Computed values

Calculations on CrO(SO4) in Pnma, orthorhombic with r²SCAN+U yield a maximum integrated spin magnetization within an atomic sphere of 1.81 Bohr magnetons and an energy by which the best altermagnetic configuration is favored over the best non-altermagnetic one of -315 meV per magnetic atom.
Calculations on the sodium thallium plutonium chloride NaTl2PuCl6 in P2_1/c, monoclinic with r²SCAN+rVV10 yield a hull distance of 36 meV atom⁻¹, a cohesive energy per atom of 3.66 eV atom⁻¹, a density of 5.14 g/cm³ and an E_form (SOC) of -1.869 eV atom⁻¹.
Calculations on La4Si2O7Se3 in I4_1/amd, tetragonal with r²SCAN shifted to the HSE06 gap yield an optical absorption edge at 1 μm⁻¹ (direct transitions only) of 3.44 eV, a calculated excess of the optical onset over the energy gap of 0.11 eV, an optical absorption edge at 10 μm⁻¹ (direct transitions only) of 3.98 eV, an α_dir(589 nm) of 0.00 per μm and an ideal solar conversion efficiency of a 0.5 micron thick PV cell without phonon-assisted absorption of 1.4 %.
Calculations on the zirconium titanium nitride ZrTi3N in Pm-3m, cubic with r2SCAN yield a DOS(EF) of 0.85 per eV per atom.
With r²SCAN+U shifted to the HSE06 gap, we obtain for MnSn3(PO4)4 in Pm, monoclinic a static refractive index n(0) of 1.79, a high-frequency dielectric constant ε∞ of 3.19, an optical constant n at 589 nm of 1.83, a long-wavelength Δn of 0.023, a Δn(589 nm) of 0.042 and an optical absorption edge at 1 μm⁻¹ (direct transitions only) of 2.98 eV.
Calculations on the Ta-Nb-Ni compound TaNb6Ni6 in R-3m, rhombohedral with r2SCAN yield a magnitude of the Ni quadrupole coupling constant of 3.51 MHz and a highest-frequency Ni NQR line of 1.77 MHz.
Calculations on the gadolinium hafnium oxide Gd2Hf2O7 in C2/m, monoclinic with r²SCAN shifted to the HSE06 gap yield a refractive index at 589 nm normal to the ab plane of 1.86, an index of refraction along b at a wavelength of 589 nm of 1.88 and a refractive index na at 589 nm of 1.90.
With r2SCAN, we obtain for Rb2Zr3OF12 in R-3m, rhombohedral a band gap Eg neglecting spin-orbit coupling (r2SCAN) of 6.23 eV.
Calculations on the lithium silver indium chloride Li2AgInCl6 in R3, rhombohedral with r²SCAN shifted to the HSE06 gap yield an optical absorption edge at 1 μm⁻¹ (direct transitions only) of 4.08 eV, a calculated excess of the optical onset over the energy gap of 0.37 eV, an optical absorption edge at 10 μm⁻¹ (direct transitions only) of 4.50 eV, an α_dir(589 nm) of 0.00 per μm and an ideal solar conversion efficiency of a 0.5 micron thick PV cell without phonon-assisted absorption of 0.1 %.
With r2SCAN, we obtain for BiB3S6 in P1 a modulus of elasticity in shear of 33.4 GPa, an E of 80.5 GPa, a Poisson's ratio of 0.21, a density of 4.11 g/cm³, a bulk modulus of 45.3 GPa and a universal anisotropy index A^U of 2.8.
Calculations on the titanium chloride TiCl4 in P2_1/c, monoclinic with r²SCAN+rVV10 yield a compression modulus of 8 GPa.
Calculations on the Cu-Bi compound CuBi in Pmma, orthorhombic with r²SCAN+rVV10 yield a Cu 3d PDOS at EF (states/eV/Cu atom) of 0.086, a Bi 6s PDOS at EF (states/eV/Bi atom) of 0.026 and a Bi 6p PDOS at EF (states/eV/Bi atom) of 0.42.
Calculations on Sr2EuSbO6 in P2_1/c, monoclinic with r²SCAN shifted to the HSE06 gap yield an optical absorption edge at 1 μm⁻¹ (direct transitions only) of 3.73 eV, a calculated excess of the optical onset over the energy gap of 0.09 eV, an optical absorption edge at 10 μm⁻¹ (direct transitions only) of 3.80 eV, an α_dir(589 nm) of 0.00 per μm and an ideal solar conversion efficiency of a 0.5 micron thick PV cell without phonon-assisted absorption of 0.5 %.
With r²SCAN+U shifted to the HSE06 gap, we obtain for the iron fluoride FeF3 in Fd-3m, cubic an optical absorption edge at 10 μm⁻¹ (direct transitions only) of 5.40 eV, an α_dir(589 nm) of 0.00 per μm and an ideal solar conversion efficiency of a 0.5 micron thick PV cell without phonon-assisted absorption of 0.0 %.
With r²SCAN+U+rVV10, we obtain for the silver vanadium bromide AgV2Br6 in P-31m, trigonal a net magnetic moment μ of 0.56 Bohr magnetons per atom.
With r2SCAN, we obtain for RbWSbO6 in Ima2, orthorhombic a per-atom electron population of the occupied Sb(5p) states of 1.0, a mean energy of the filled antimony 5p states measured from the valence band edge of -4.73 eV, a per-atom electron population of the occupied O(2p) states of 5.0 and a mean energy of the filled oxygen 2p states measured from the valence band edge of -2.26 eV.
Calculations on Ti4Co5In in P4/mmm with r2SCAN yield a logarithmic volume derivative of the magnetic moment of 1.87 and a bulk modulus of 152 GPa.
Calculations on La6SiBi2Te3 in C2/m, monoclinic with r²SCAN+rVV10 yield a formation energy per atom of -1.53 eV atom⁻¹.
With r²SCAN+rVV10, we obtain for AuH3SBr3 in Pc, monoclinic an EFG tensor eigenvalue Vzz for S of -13.0 ×10²¹ V/m², an asymmetry parameter of the electric field gradient at S of 0.25, a magnitude of the S quadrupole coupling constant of 21.8 MHz and a highest-frequency S NQR line of 11.0 MHz.
With r2SCAN, we obtain for the Pd-Pt-Cu compound PdPt2Cu9 in P4/mmm, tetragonal a volume-normalized absorption cross section of a small nanosphere in water (400–700 nm) of 19 μm²/μm³ and a volume-normalized absorption cross section of a small nanosphere in water (700–1350 nm) of 4.7 μm²/μm³.
With r2SCAN, we obtain for the barium rhodium sulfide Ba6RhS in R-3, rhombohedral an unscreened plasma frequency of 1.41 eV, a vF,rms of 2.31 ×10⁵ m/s, a ρ0λ product of 61.7 ×10⁻¹⁶ Ω m², a lowest plasma frequency ωp of 1.28 eV, a Drude plasma energy (maximum over directions) of 1.47 eV and a ρλ along the most favorable axis of 54.9 ×10⁻¹⁶ Ω m².
With HSE06, we obtain for the lithium iron aluminum fluoride LiFeAlF6 in P4_2nm, tetragonal a maximum absolute site-projected moment within Fe spheres of 3.48 Bohr magnetons.
Calculations on the Ti-Ni-Rh compound Ti6NiRh5 in Immm, orthorhombic with r2SCAN yield a per-atom electron population of the occupied Ti(3d) states of 2.8, a mean energy of the filled titanium 3d states measured from the Fermi level of -2.54 eV, a per-atom electron population of the occupied Ni(3d) states of 8.8, a mean energy of the filled nickel 3d states measured from the Fermi level of -2.46 eV, a per-atom electron population of the occupied Rh(4d) states of 8.3 and a mean energy of the filled rhodium 4d states measured from the Fermi level of -3.55 eV.
Calculations on the Sr-Ir-Cu-Ga compound Sr2IrCuGa4 in Amm2, orthorhombic with r2SCAN yield a real dielectric function ε1(633 nm) of -7.9 and an imaginary part of the dielectric function at 633 nm of 12.
Calculations on the La-Ru-Ga compound La2RuGa12 in P4/nbm, tetragonal with r2SCAN yield a formation energy per atom of -0.45 eV atom⁻¹.
With r2SCAN, we obtain for the yttrium zirconium silicide YZrSi in P4/nmm, tetragonal (remark: metallic, and in good metals electrons carry most of the heat) a B/G of 1.86, a vl of 5.46 km s⁻¹, a shear wave velocity of 3.06 km s⁻¹, an average acoustic velocity of 3.40 km s⁻¹, a θ_Debye of 357 K and a minimum lattice contribution to the thermal conductivity of 0.80 W/(m·K).
Calculations on the V-Mn-Pd compound V2MnPd6 in C2/m, monoclinic with r2SCAN yield a bulk resistivity times mean free path along the axis where the product is largest of 18.3 ×10⁻¹⁶ Ω m² and a transport spin polarisation of 22 %.
Calculations on C26H32N10NiS2 in P-1, triclinic with r²SCAN+rVV10 yield a volume magnetization μ0M of 0.033 T.
Calculations on the manganese cobalt gold nitride Mn4CoAuN2 in P-6m2, hexagonal with r2SCAN yield a maximum integrated spin magnetization within an atomic sphere of 3.26 Bohr magnetons.
With r2SCAN, we obtain for the rubidium ruthenium fluoride Rb6RuF12 in R-3, rhombohedral a Ru–F nearest-neighbor distance of 1.87 angstrom and a Rb–F nearest-neighbor distance of 2.63 angstrom.
With HSE06, we obtain for the barium cadmium iridium oxide Ba2CdIrO6 in Fm-3m, cubic a calculated smallest direct band-gap energy Eg,dir of 2.16 eV.
Calculations on MgMnF5 in P21/c with r²SCAN+U yield a TCW of -41 K.